Computed values

formula, symmetry, case, measured, functional, remark, result
(110) Ag₇Au₃ surface, "C2/m, monoclinic", t_film = 7.8 Å, -, DFT (PBEsol), -, vacuum work function 4.43 eV
(110) AlN surface, "P4₂/mnm, tetragonal", t_film = 9.4 Å, -, PET-OMat-S (machine-learned potential), -, γ_surf 2.29 J m-2
Al₃Ta₅, "Cmmm, orthorhombic", "In-for-Al substitution (next to 4 Al and 8 Ta), site fraction 1/12", -, DFT-LDA, doubtful: it includes the strain energy of another functional's geometry, substitutional energy 0.87 eV
Si₃Y, "I4/mmm, tetragonal", "Sn-for-Si substitution (site 2 of 2), site fraction 1/24", -, hybrid DFT (HSE06), doubtful: it includes the strain energy of another functional's geometry, substitutional energy 0.66 eV
Na₂PdS₂, "Cmc2₁, orthorhombic", "Ca-for-Na substitution (7-fold site), site fraction 1/12", -, AM05, doubtful: it includes the strain energy of another functional's geometry, substitutional energy -1.23 eV
(100) GeLa₃S₂ surface, "Immm, orthorhombic", t_film = 8.5 Å, -, DFT (PBEsol), -, density of states within about 0.2 eV of the Fermi energy 0.557 states/eV per atom
orthorhombic perovskite AlO₃Sc, -, "Ta-for-Al substitution, 12.5% Ta-doped", -, HLE17, -, total magnetic moment per cell 2 μ_B; largest single-site spin moment (m_max) 1.143 μ_B
(010) Au₂BaGeTe₄ surface, "I222, orthorhombic", t_film = 7.9 Å, -, hybrid DFT (HSE06), -, calculated Eg (direct) 1.944 eV
CoPdNi, C2/m, "(001) surface, 10.1 Å film", -, hybrid DFT (HSE06), -, vacuum work function 4.06 eV
GeSi, "Pmm2, orthorhombic", -, "Si0.5Ge0.5 (alloy, amorphous): optical gap 1.43 eV (film, hydrogenated a-Si,Ge:H, about 50 at.% Ge, magnetron sputtered, Tauc plot)", DFT (r2SCAN), -, calculated widest gap in the density of states around EF 0.679 eV; calculated energy separation between the highest filled and lowest empty states 0.679 eV
N₄TaTi₂Zr, "P2/m, monoclinic", "Pb-for-Zr substitution, site fraction 1/4", -, DFT-LDA, -, density of states within about 0.4 eV of the Fermi energy 0.410 states/eV per atom
VMo4, C2/m, "(010) surface, 8.7 Å film", -, rMS-RPBEl, -, density of states within about 0.2 eV of the Fermi energy 0.832 states/eV per atom